Simulation summary

La2SbTe (space group Imma); GGA-PBEsol; atomic volume 33.1 Å3/atom
POCl₃ (space group #31); r²SCAN+D3(BJ); ΔE_f -1.25 eV per atom [lab value: POCl3 (phase not stated): formation enthalpy -628.9 kJ/mol, or -1.3035 eV/atom (298 K)]
Ba₂TcS₄ (space group #139); SevenNet-l3i5 (machine-learned potential); atomic volume 25.3 Å3/atom
MnBr₃ (space group #148), FM; optPBE-vdW; atomic volume 28.4 Å3/atom
PdAu₂In (space group #156), -0.75% uniaxial deformation along [112̄0]; WC; atomic volume 17.8 Å3/atom
WOBr2I2 (space group P1); HSE; calculated smallest direct gap 0.866 eV
Ti5Cu3Co2 (space group P3m1); r²SCAN; ΔE_f 0.15 eV per atom
C₆N₄ (space group #14); r²SCAN+D3(BJ); calculated smallest direct gap 2.339 eV
Co₂Pt (space group #164), under biaxial strain of -1% in the (0001) plane; GGA-PBEsol; out-of-plane strain normal to (0001) 0.678 %
Wadsley–Roth Nb₁₂WO₃₃; HSE; calculated smallest direct gap 3.653 eV
BaCaSb (space group #129); PBEsol+D3(BJ); ΔE_f -0.92 eV per atom
Cu₃FeSe₂S₂ (space group #35); HSE; calculated band gap E_g 0.00 eV
chalcopyrite-type ZnSiP₂, under biaxial strain of -0.8% in the (001) plane; mBJ (remark: doubtful); effective mass of electrons 0.36 m_e [lab value: unstrained ZnSiP2 (I-42d): electron mass 0.11 m_e (300 K, Hall effect)]
SrGe₂I₆ (space group #12), under biaxial strain of +2% in the (001) plane; rev-vdW-DF2; atomic volume 40.0 Å3/atom
PdNiSn (space group #129); DFT-LDA (remark: doubtful: it includes the strain energy of another functional's geometry); ΔE_f -0.35 eV per atom
LaRu₂Ge (space group #63); r²SCAN; atomic volume 19.8 Å3/atom
Cs₂RbCrF₆ (space group #225); HSEsol; bulk modulus B_0 39 GPa
Ti₅TaSb₂ (space group #115), -1% uniaxial deformation along [001]; GGA-PBEsol (remark: doubtful: the average over energy may be far from the value at the Fermi level itself, and can even change the other way); electronic DOS in a window of about ±0.2 eV centered on the Fermi energy 1.544 states/eV per atom
Sc2Al3InN6 (space group P1), on the lattice of Ga2Al3InN6; GGA-PBEsol; onset energy of strong light absorption (abs. coeff. 10/μm) 3.659 eV; reflectance (589 nm) 20.18 %; index of refraction n for 589 nm light 2.631; imaginary refractive index (589 nm) 0.000; index of refraction n for 193 nm light 2.015; imaginary refractive index (193 nm) 1.879
C₆H₆S₆ (space group #14), at p = 1.5 GPa; HISS (remark: doubtful); direction-averaged hole mass m_h (harmonic mean) 4.396 m_e
YbMnIn₅ (space group #123); r²SCAN (remark: doubtful: two programs disagree under PBEsol); electronic DOS in a window of about ±0.2 eV centered on the Fermi energy 0.393 states/eV per atom
Mg₂Be₃S₄Se (space group #44); PET-OMAD-S (machine-learned potential); Voigt–Reuss–Hill shear modulus 33.72 GPa; modulus of elasticity (Hill average) 87.62 GPa; Voigt-Reuss-Hill Poisson ratio ν_VRH 0.299; polycrystalline longitudinal sound velocity 6.674 km/s; speed of sound (shear waves, polycrystal) 3.571 km/s; θ_D from elastic constants 455.1 K
Cr3PtAu4 (space group P2/m), +1.2% uniaxial strain along [100]; HSE; calculated band gap E_g 0.00 eV
AlIn5As6 (space group P31m); GGA-PBEsol; ΔE_f -0.23 eV per atom